Calculated properties

1. 2×1-reconstructed Si₀.₅Ge₀.₅(100) surface, one F per dimer atom, etch step (*Si)2SiF2 + F(g) → (*Si)SiF3 + *Si• (F• breaking the Si-Si back bond; once the site has reacted with 1 F2), initial-state d(Si–F) = 1.59, 1.59 Å, d(Si–Si) = 2.34, 2.35 Å, 1.22 nm² surface cell: r2SCAN+rVV10 (remark: its electronic state is in doubt; one random arrangement of the alloy) zero-point correction to the reaction energy (from the separated reactants to the product) 0.06 eV
2. reaction RhCp(CO)* → Rh(CO)* + (Cp)* on Rh(211): harmonic transition-state theory on r2SCAN+rVV10//rev-vdW-DF2 (remark: the same calculation in rev-vdW-DF2 missed its lab check on barriers; an adsorbate's ring lies on the surface, and has nearly left its metal; the saddle has no imaginary mode on a rigid slab; the slab's lower magnetic state isn't used) log10 of the forward rate constant in s⁻¹ (200 °C) 9.2, log10 of the forward rate constant in s⁻¹ (300 °C) 9.9, log10 of the forward rate constant in s⁻¹ (400 °C) 10.3
3. α-quartz SiO2 (P3221), Mg on Si's site next to interstitial Li, charge 0, spin 1/2, about C1 symmetry, nucleus: O with 2 Si at 1.60 to 1.63 Å, 2.53 Å from the atom with the most spin: PBEsol on HSE06 geometries isotropic ¹⁷O hyperfine coupling a -5.50 MHz, axial ¹⁷O hyperfine coupling b (A∥ = a + 2b) -12.1 MHz, quadrupole coupling eQVzz/h of ¹⁷O -4.43 MHz, net spin on the atom (in its Voronoi cell) 0.071 electrons
4. titanium trialuminide (I4/mmm), free-standing [110] nanowire (d = 1.33 nm), D0_22, 48-atom repeat unit (Al₃₆Ti₁₂): r2SCAN (remark: this method missed its lab check on elements' work functions; magnetic here, unlike the bulk, perhaps spuriously) work function 4.10 eV
5. Ga-Zn-O in the amorphous phase (Ga:Zn at. ratio 1:5), 10 non-hydroxyl O atoms (those within 4 Å of the defect) at interstitial H (charge -1; as a hydroxyl; nearest metals Zn at 2.3 Å, Zn at 2.3 Å, Ga at 2.4 Å, Zn at 2.4 Å and Zn at 2.6 Å): r2SCAN (remark: not checked against measurements; a learned potential made the glass; it may ionize in a larger cell; metals trap two of the electrons, and in HSE06 such forms are almost never as stable as charge +1; without the cell's charged background, about 0.2 eV higher per unit of positive charge) mean initial-state O 1s binding-energy shift (relative to the same atoms without the defect) -0.13 eV
6. interstitial O₂ in amorphous In-Zn-O (In:Zn = 1:1): r2SCAN (remark: a learned potential made the glass; not checked against measurements, and a related check on crystals missed) standard deviation over sites beside voids of the transition level (0/-2) 0.16 eV, standard deviation over sites beside voids of the transition level (0/-1) 0.21 eV
7. V_O defect in the vicinity of the interface between a-Al₂O₃ and the (112̄0) surface of ZnO, 2.3 Å into the ZnO from interface 1, site bonded to 4 Zn: HSE06 (remark: one site in one model; this method missed its lab check) transition level above valence band of ZnO (+2/0) 2.23 eV, transition level below conduction band of ZnO (+2/0) 0.30 eV, transition level above valence band of amorphous Al2O3 (+2/0) 1.97 eV, transition level below conduction band of amorphous Al2O3 (+2/0) 3.47 eV
8. reaction Ni(CH₂CHCH₂)₂* → Ni(CH₂CHCH₂)* + CH₂CHCH₂* on Ni/Si-terminated NiSi(111) precovered with 2.6 N(CH₃)₂ per nm², slab cell with a surface area of 1.16 nm²: RPBE//rev-vdW-DF2 (remark: the layer rearranges into a higher form than its reference, and a lower one may exist; no saddle was found on the path; the reactant is unbound in this method, so this means little) energy of the proposed path's top above the adsorbed reactant 0.41 eV
9. TiN(111) with a complete O layer at the next N layer's sites and H on 1/3 of the O, reaction O-H* + WF6 → O-WF5* + HF (first ligand exchange), in-plane supercell area 0.93 nm²: rev-vdW-DF2//r2SCAN+rVV10 (remark: r2SCAN+rVV10 missed its lab check on barriers) activation barrier (from the adsorbed state) 0.79 eV, transition-state energy (relative to the separated reactants) 0.03 eV, reverse barrier (from the adsorbed products) 0.45 eV, overall barrier (largest rise from any state to a later one, desorption included) 0.79 eV
10. heavily selenium-doped GaSb (F-43m, 1.1×10²¹ dopant atoms/cm³ on 6.25% of the antimony sites), non-SOC calculation, ordered array of charge-neutral dopants, undoped r2SCAN+rVV10 cell parameters: HSE06 on r2SCAN geometries (remark: this method missed its lab check; the mass is rough, as the band is strongly mixed; the sampled k-points may miss some valleys) optical effective mass of the electrons 0.217 m_e, unscreened plasma energy 2.64 eV
11. bilayer of GaSe-type Ga2SSe (S-Ga-Ga-Se from the bottom) on GaSe in AbbA BaaB stacking, bottom-up stacking notation, uppercase anions, strained into a commensurate 1×1 cell: HSE06-D3(BJ) on r2SCAN+rVV10 geometries (remark: not checked against measurements) electrostatic potential step (vacuum above minus below) 202.8 mV
12. gaseous Hf(OtBu)2, name: bis(tert-butoxo)hafnium: G0W0@ωB97X-D3(BJ)//ωB97X-D3(BJ) (remark: not checked against measurements) binding energy of occupied level 7 (counted from the highest, with levels of like energy grouped) 13.6 eV, binding energy of occupied level 8 (counted from the highest, with levels of like energy grouped) 14.1 eV, binding energy of occupied level 9 (counted from the highest, with levels of like energy grouped) 15.5 eV, binding energy of occupied level 10 (counted from the highest, with levels of like energy grouped) 15.8 eV, binding energy of occupied level 11 (counted from the highest, with levels of like energy grouped) 16.2 eV, binding energy of occupied level 12 (counted from the highest, with levels of like energy grouped) 18.2 eV
13. baddeleyite-type hafnium(IV) oxide, (Lu_{Hf} + W_{Hf}) complex, charge-state-specific ground-state geometry: HSE06 (remark: the supercell may bias an open shell's anisotropy; not checked against measurements) slope of the formation energy with tensile biaxial strain in the (001) plane (charge 0) 2 meV/%, slope of the formation energy with tensile strain under uniaxial stress along [100] (charge 0) -3 meV/%
14. dissociation step [Pb(H₃SiO₄)(H₂O)₃]⁺ = [Pb(H₃SiO₄)(OH)(H₂O)₂] + H⁺ (aqueous), ligand, in any protonation state: silicate: DLPNO-CCSD(T)/CBS//B3LYP-D4 plus ωB97M-V/SMD solvation with no outer waters and a literature proton hydration energy (remark: the same calculation in ωB97M-V/SMD missed its lab check; the method's mean absolute error on like measurements is 4.4 log units) pKa at 25 °C 7.5
15. the aqueous cleavage of the Si-O bond of Si(OSiH3)2F-OSiH3 (a cluster model of SiO2) by H3PO4 with H3O⁺, 3 further explicit waters, etchant at 1 mol/L, its parts already together, associative path: ωB97M-V/C-PCM//B3LYP-D4 (remark: this method missed its lab check) Gibbs energy of the product complex relative to the separated reactants (25 °C) 60.3 kJ/mol
16. amorphous In-Ga oxide (In:Ga = 1:5), O atom (of a hydroxyl; neighbours Ga at 1.89 Å (which has 4 O), Ga at 1.91 Å (5 O); H at 0.972 Å; 0.97 Å from the defect) at interstitial H (charge -1; as a hydroxyl; nearest metals Ga at 2.5 Å, Ga at 2.6 Å, Ga at 2.8 Å, Ga at 3.0 Å and Ga at 3.2 Å): LAK ΔSCF on r2SCAN geometries (remark: a learned potential made the glass; metals trap two of the electrons, and in HSE06 such forms are almost never as stable as charge +1; includes a lasting rearrangement of the glass; without the cell's charged background, about 0.2 eV higher per unit of positive charge) core-level O 1s binding-energy shift (relative to its element's mean in the defect-free film) 2.08 eV